* rhombohedral CsLiAuSb (R3m, No. 160): r2SCAN+rVV10 average QTAIM charge of Cs 0.73 e, average QTAIM charge of Li 0.87 e, average QTAIM charge of Au -0.92 e, average QTAIM charge of Sb -0.68 e
* cubic NpSn3 (Pm-3m, No. 221): r2SCAN reflectance at 450 nm 62 %, reflectance at 550 nm 68 %, reflectance at 633 nm 69 %, reflectance at 650 nm 70 %
* monoclinic AgCu2F8 (P21/c, No. 14): r2SCAN average QTAIM charge of Ag 1.38 e, average QTAIM charge of Cu 1.59 e, average QTAIM charge of F -0.57 e
* rhombohedral AgIn4SnSe8 (R3m, No. 160): r2SCAN+rVV10 unscreened plasma frequency 2.11 eV, Fermi-surface rms average of v_F 4.91 ×10⁵ m/s, resistivity–mean free path product (ρλ) 56.9 ×10⁻¹⁶ Ω m², smallest principal plasma frequency 1.97 eV, ħω_p (max) 2.17 eV, figure of merit ρλ along the optimal transport axis 51.8 ×10⁻¹⁶ Ω m²
* triclinic Sc5Hf2Zr5 (P-1, No. 2): r2SCAN ΔE_f 0.04 eV/atom
* tetragonal Mg3WPd12 (P4/mmm, No. 123): r2SCAN CIELAB lightness L* 81, CIE 1976 a* coordinate 4, b* value 1, CIELAB chroma 4
* rhombohedral CrIr2Pd (R-3m, No. 166): r2SCAN density of states at the Fermi energy including spin-orbit interaction 0.85 per eV per atom
* tetragonal Ca4GeP (P4/mmm, No. 123): r2SCAN incompressibility 43 GPa
* orthorhombic Cs2Mn2Cl7 (Cmmm, No. 65): HSE06 calculated energy gap 0.00 eV
* monoclinic Rb3PbCr2Cl9 (C2, No. 5): HSE06 calculated direct gap E_g^dir 2.51 eV, calculated E_g^SOC 2.38 eV
* monoclinic CuFe2Cl6 (Cc, No. 9): r2SCAN+U+rVV10 density of states effective mass for electrons 15 m0, CB effective density of states at room temperature 1.4e+21 cm⁻³, ΔE to next CB (same spin) 2.07 eV, hole effective mass 17 m0, hole density-of-states effective mass 12 m0, VB effective density of states at room temperature 1e+21 cm⁻³
* orthorhombic BaCaCdBi2 (Cmc21, No. 36): r2SCAN+rVV10 Ca NQCC (absolute value) 1.02 MHz, maximum calcium nuclear quadrupole resonance (NQR) frequency 0.219 MHz, zz component of the Cd electric-field-gradient tensor in its principal axis system 4.74 ×10²¹ V/m², (V_xx − V_yy)/V_zz at the Cd site 0.53
* monoclinic Y2Cu3Zn2 (C2/m, No. 12): r2SCAN stiffness matrix element C44 36.4 GPa, stiffness matrix element C55 22.8 GPa, stiffness matrix element C66 29.1 GPa, stiffness matrix element C15 -8.2 GPa, stiffness matrix element C25 -9.2 GPa, stiffness matrix element C35 4.9 GPa
* monoclinic K2MnBr4 (P21/m, No. 11): r2SCAN+U+rVV10 effective mass of electrons at an angle of 15° to [101] 0.45 m0, effective mass of electrons at an angle of 3° to [10−1] 0.47 m0, conduction-band effective mass along b 0.49 m0
* rhombohedral Ca3Mg2Ag7 (R-3m, No. 166): r2SCAN g(E_F) 0.50 per eV per atom
* BaPd2GaSb (P4/nmm): r2SCAN unscreened Drude plasma energy 3.92 eV, smallest principal value of unscreened ħω_p 3.75 eV, lowest plasmon excitation energy 12.04 eV, localised surface plasmon Q factor (−ε_1/ε_2) for 633 nm light 0.74, absorptance averaged over the solar spectrum in the opaque limit 41 %, luminous transmittance T_lum for a 10 nm thin film 48 %
* monoclinic InIBr4 (C2/c, No. 15): r2SCAN+rVV10 I NQCC (absolute value) 2908 MHz, maximum iodine nuclear quadrupole resonance (NQR) frequency 872 MHz
* tetragonal CuCoAlO4 (P4122, No. 91): r2SCAN+U incompressibility 198 GPa
* rhombohedral CsCr(NH3)6(ClO4)2Cl2 (R-3, No. 148): r2SCAN+U+rVV10 Cr NQCC (absolute value) 0.054 MHz, maximum chromium nuclear quadrupole resonance (NQR) frequency 0.027 MHz, zz component of the N electric-field-gradient tensor in its principal axis system -4.48 ×10²¹ V/m², (V_xx − V_yy)/V_zz at the N site 0.02, N NQCC (absolute value) 2.21 MHz, maximum nitrogen nuclear quadrupole resonance (NQR) frequency 1.67 MHz
* K2PbPuCl8 (P2/m): r2SCAN+U Pu local moment 3.86 μB
* HgCdBr2 (R-3m): r2SCAN+rVV10 shifted to the HSE06 gap refractive index in the long-wavelength limit 2.18, ε_∞ 4.76, refractive index at 589 nm 2.31, optical birefringence (λ → ∞) 0.023, birefringence (λ = 589 nm) 0.025, direct optical absorption onset E_onset at 1 μm⁻¹ 3.00 eV
* C12H22N2O2S2 (P-1): r2SCAN+SOC magnitude of the valence-band spin splitting 0.00 meV, α (VB spin splitting) 0.00 eV Å, conduction-band spin splitting 0.00 meV, spin-splitting coefficient α_CB 0.00 eV Å
* monoclinic Na2Li2PbO4 (C2/m, No. 12): r2SCAN shifted to the HSE06 gap direct optical absorption onset E_onset at 1 μm⁻¹ 3.12 eV, calculated onset–gap separation (E_onset − E_gap) 0.24 eV, direct optical absorption onset E_onset at 10 μm⁻¹ 3.86 eV, direct absorption coefficient at 589 nm 0.00 per μm, ideal PCE at 0.5 μm absorber thickness (direct transitions only) 3.2 %
* tetragonal MnCo4Al5 (P4/mmm, No. 123): r2SCAN ΔE_f -0.48 eV/atom
* monoclinic MnPt2Te6 (C2/m, No. 12): r2SCAN+rVV10 stiffness matrix element C44 24.8 GPa, stiffness matrix element C55 7.6 GPa, stiffness matrix element C66 8.3 GPa, stiffness matrix element C15 -2.8 GPa, stiffness matrix element C25 5.8 GPa, stiffness matrix element C35 6.1 GPa
* monoclinic Na2PuSnCl8 (P2/m, No. 10): r2SCAN+rVV10 shifted to the HSE06 gap calculated onset–gap separation (E_onset − E_gap) 0.01 eV, direct optical absorption onset E_onset at 10 μm⁻¹ 0.31 eV, direct absorption coefficient at 589 nm 0.81 per μm, ideal PCE at 0.5 μm absorber thickness (direct transitions only) 0.3 %
* tetragonal CaNiZnSi2 (I-4m2, No. 119): r2SCAN PDOS(E_F) of calcium 3d orbitals per eV per atom of Ca 0.26, PDOS(E_F) of nickel 3d orbitals per eV per atom of Ni 0.57, PDOS(E_F) of zinc 3d orbitals per eV per atom of Zn 0.018, PDOS(E_F) of silicon 3p orbitals per eV per atom of Si 0.32
* tetragonal FePd12In3 (P4/mmm, No. 123): r2SCAN PDOS(E_F) of iron 3d orbitals per eV per atom of Fe 0.49, PDOS(E_F) of palladium 4d orbitals per eV per atom of Pd 0.62, PDOS(E_F) of indium 5s orbitals per eV per atom of In 0.16, PDOS(E_F) of indium 5p orbitals per eV per atom of In 0.16
* Cs3K(SeO3)2 (P-3m1): r2SCAN ΔE_f -1.60 eV/atom
* triclinic Li2LaAlH8 (P-1, No. 2): r2SCAN electron occupation of the 5d subshell per lanthanum atom 1.9, occupied La 5d band centre relative to the VBM -2.69 eV, electron occupation of the 4f subshell per lanthanum atom 0.2, occupied La 4f band centre relative to the VBM -1.37 eV, electron occupation of the 3p subshell per aluminum atom 2.1, occupied Al 3p band centre relative to the VBM -3.86 eV
* hexagonal ScAgAl (P63/mmc, No. 194): r2SCAN stiffness matrix element C11 190 GPa, stiffness matrix element C12 64.4 GPa, stiffness matrix element C13 55.2 GPa, stiffness matrix element C33 111 GPa, stiffness matrix element C44 49.6 GPa
* triclinic Ca2Cr2O7 (P-1, No. 2): r2SCAN+U shifted to the HSE06 gap calculated onset–gap separation (E_onset − E_gap) 0.13 eV, direct optical absorption onset E_onset at 10 μm⁻¹ 2.03 eV, direct absorption coefficient at 589 nm 11 per μm, ideal PCE at 0.5 μm absorber thickness (direct transitions only) 20.7 %